[r2SCAN] ZrTl₄S₄ [C2/m, #12], O(S) (2-fold site), sublattice concentration 1/12 (remark: doubtful: it includes the strain energy of another functional's geometry): substitution energy = -1.8 eV
[r2SCAN] Zn₂HgS₂Te [P3m1, #156], Sb(Te) (next to 4 Zn), sublattice concentration 1/8: substitution energy = 1.4 eV
[HSE06] AgPtZrMg [F-43m, #216], Ta(Zr), sublattice concentration 1/8 (remark: doubtful: it includes the strain energy of another functional's geometry): substitution energy = 1.3 eV
[HSE06] Mg2Sc3Ni3 [P63/mcm], Co substituting for Ni, 1 in 12: substitution energy = 1.2 eV
[r2SCAN-L] NiAs-type titanium monoselenide [P6₃/mmc, #194], Pd(Ti), sublattice concentration 1/18 (remark: doubtful: it includes the strain energy of another functional's geometry): substitution energy = 1.4 eV
[r2SCAN-L] Ti2Ta2C3 [P-1], Sn substituting for Ta, 1 in 8 (remark: doubtful: it includes the strain energy of another functional's geometry): substitution energy = 5.0 eV
[r2SCAN+rVV10] PtCoF₆ [R-3, #148], Ni(Co), sublattice concentration 1/4: substitution energy = 0.1 eV
[PET-OMAD-S (machine-learned potential)] La2Ni4AuSb3 [P-4m2], Cd substituting for Au, 1 in 4: substitution energy = 0.2 eV
[MACE-MPA-0 (machine-learned potential)] V₂TaZrGe₂ [P4mm, #99], Hf(Zr), sublattice concentration 1/4: substitution energy = 0.2 eV
[PBEsol+D3(BJ)] K₄Cu₂SbBi [Amm2, #38], Sn(Sb), sublattice concentration 1/4 (remark: doubtful: it includes the strain energy of another functional's geometry): substitution energy = 1.4 eV
[AM05] CuAu₃ [Pm-3m, #221], Cd(Au), sublattice concentration 1/24 (remark: doubtful: it includes the strain energy of another functional's geometry): substitution energy = -0.3 eV
[PET-MAD-S 1.6 (machine-learned potential)] Nb4SnC2P [P-6m2], In substituting for Sn, 1 in 4: substitution energy = -0.3 eV
[PBEsol] SnZnKCs [Amm2, #38], Ba(K), sublattice concentration 1/8 (remark: doubtful): substitution energy = -0.3 eV
[r2SCAN] Fe3Co4NiB4 [Amm2], Al substituting for Co (next to 4 B, 2 Co and 9 Fe), 1 in 12: substitution energy = 0.1 eV
[PET-OMat-S (machine-learned potential)] LaEuI₄ [C2/c, #15], Ti(Eu), sublattice concentration 1/4: substitution energy = 3.6 eV
[r2SCAN] Cr2GaC MAX phase [P63/mmc], As substituting for Ga, 1 in 8 (remark: doubtful): substitution energy = -1.1 eV
[vdW-DF] Y5Ge3 [P63/mcm], Au substituting for Ge, 1 in 12 (remark: doubtful: it includes the strain energy of another functional's geometry): substitution energy = 0.7 eV
[r2SCAN] ordered Ga₂.₅Al₁.₅N₃P [Cm, #8], C(P) (next to 3 Al and 1 Ga), sublattice concentration 1/4: substitution energy = 0.2 eV
[HSE06] TiCu₄Te₄ [I-42m, #121], P(Te), sublattice concentration 1/16 (remark: doubtful: it includes the strain energy of another functional's geometry): substitution energy = 1.2 eV
[HSE06] AlV₄C₂ [Cmcm, #63], B(C), sublattice concentration 1/12: substitution energy = 0.5 eV
[r2SCAN+D3(BJ)] MgH₄O₂I₂ [C2/m, #12], S(I), sublattice concentration 1/6 (remark: doubtful: it includes the strain energy of another functional's geometry): substitution energy = 2.2 eV
[r2SCAN+rVV10] AlGaNP [P-4m2, #115], O(N), sublattice concentration 1/8: substitution energy = -1.8 eV
[LDA] ordered GaP₀.₂₅As₀.₂₅Sb₀.₅ [I-4, #82], Te(P), sublattice concentration 1/4 (remark: doubtful: it includes the strain energy of another functional's geometry): substitution energy = 0.9 eV
[PBEsol] In₂Cs₄S₅ [P-1, #2], Ba(Cs) (3-fold site), sublattice concentration 1/16: substitution energy = -0.2 eV
[SevenNet-l3i5+D3(BJ) (machine-learned potential)] LuSBr [Pmmn, #59], As(S), sublattice concentration 1/8: substitution energy = 3.0 eV
[PBEsol] Cd7S5Se2 [I-4m2], Sb substituting for Se, 1 in 4 (remark: doubtful): substitution energy = 2.1 eV
[r2SCAN+rVV10] In₄MnMgSe₈ [R3m, #160], S(Se) (next to 3 In and 1 Mg), sublattice concentration 1/16 (remark: not the ground state; doubtful: it includes the strain energy of another functional's geometry): substitution energy = -0.3 eV
[PBEsol] Y2Si2O7 [P21/m], Cr substituting for Si (site 2 of 2), 1 in 8: substitution energy = 3.7 eV
[r2SCAN+D3(BJ)] ZrRb₂Br₆ [I4/m, #87], Ba(Rb), sublattice concentration 1/8: substitution energy = -0.9 eV
[HSE06] La₅Si₂Sb [Fmmm, #69], Ga(Si), sublattice concentration 1/8 (remark: doubtful: this method may have relaxed the cell to another structure than the given one): substitution energy = 0.1 eV
[HSE06] ZnCu₃Ni₄ [I4/mmm, #139], Al(Zn), sublattice concentration 1/4: substitution energy = -1.6 eV
[r2SCAN+rVV10] WMoGeSi3 [P4mm], Sn substituting for Si (next to 4 Ge, 1 Mo, 1 Si and 4 W), 1 in 12: substitution energy = 1.8 eV